Calculated properties

According to HSE06 ΔSCF on r²SCAN geometries, an O atom (neighbours Zn at 2.07 Å (which has 4 O), In at 2.20 Å (5 O), In at 2.29 Å (5 O), In at 2.36 Å (5 O); 2.4 Å from the defect) at an O vacancy holding one H (charge -1; as H on metal; the missing O was bonded to 3 In; nearest metals In at 1.9 Å, In at 2.0 Å, In at 2.2 Å, Zn at 3.0 Å and In at 3.1 Å) in amorphous InGaZnO4 (remark: not checked against measurements; a learned potential made the glass; it may ionize in a larger cell; metals trap two of the electrons, and in HSE06 such forms are almost never as stable as charge +1; without the cell's charged background, about 0.2 eV higher per unit of positive charge) has an EB(O 1s) − ⟨EB(O 1s, defect-free film)⟩ of -0.65 eV.